Calculated properties

La2VPt3Si4 (P-4m2, #115) was studied in r2SCAN, where its lattice constant a equals 4.263 Å and its lattice constant c equals 10.14 Å.

Cu substituting for Ni (site 2 of 3) in Co2Pt2Ni3 (R3m) (8.33% Cu) was studied in r2SCAN, where its density of states within about 0.4 eV of the Fermi level equals 0.956 states/eV per atom, its spin polarisation near the Fermi level equals -69.70 % and its largest spin moment on one atom equals 2.009 μB.

ScHfIrCo (110) (F-43m, #216) (4.5 Å slab) was studied in r2SCAN, where its work function equals 3.9 eV.

Bismuth at the iridium position in NiAs-type IrSn (8.33% Bi) was studied in OFR2, where its density of states within about 0.4 eV of the Fermi level equals 0.509 states/eV per atom.

Pb2CdSSe2 (I4mm) was studied in PBEsol, where its formation energy equals -0.5 eV per atom.

Within SOGGA, a neutral missing Zn atom (V_Zn) in W2Rh3Zn (P4/mmm, #123) (24-atom host supercell, chemical potentials taken from the elemental phases) (remark: doubtful: it includes the strain energy of another functional's geometry) is found to have a formation energy of 2.8 eV.

Within N12-SX, ordered Mg0.2Hg0.8S0.2Te0.8 (100) (I-4m2, #119) (4.5 Å slab) is found to have a computed band gap of 1.5 eV.

W3S4Te2 (Cm) was studied in optB88-vdW, where its computed widest gap near the Fermi level equals 0.816 eV and its computed gap between filled and empty levels equals 0.816 eV.

CoSn2 (I4/mcm) was studied in optB88-vdW, where its density of states within about 0.4 eV of the Fermi level equals 0.575 states/eV per atom.

Within LDA, the (11-20) surface of Ca4N2ClI (R-3m) (5.5 Å film) (remark: doubtful: it includes the strain energy of another functional's geometry) is found to have a surface energy of 1.1 J/m².

Within HSE06, a neutral Au-on-Se antisite (Au_Se) (next to 2 Cr and 1 Se) in CrAuSe4 (P2/m, #10) (24-atom host supercell) is found to have a computed gap between filled and empty levels of 0.000 eV, a net spin moment of the cell of 1.002 μB and a largest spin moment on one atom of 3.351 μB.

A sheet of BSe was studied in r2SCAN+D3(BJ)-ATM, where its ionization energy equals 5.9 eV.

Within HSE06, a substitutional Sb impurity at the Te site (Sb_Te) (site 2 of 3) in Cd3SeTe2 (P-4m2, #115) (site fraction 1/8) is found to have a substitution energy of 2.0 eV.

Pd2In3 (100) (P4/mbm, #127) (3.6 Å slab) was studied in r2SCAN, where its work function equals 4.3 eV.

Ta2Ni3Ge (10-10) (P63/mmc, #194) (12.6 Å slab) was studied in HSE06, where its density of states within about 0.2 eV of the Fermi level equals 0.888 states/eV per atom.

Within WC, a substitutional Au impurity at the Al site (Au_Al) (site 4 of 4) in Mo3Al8 (C2/m, #12) (site fraction 1/24) (remark: doubtful: it includes the strain energy of another functional's geometry) is found to have a substitution energy of 1.4 eV.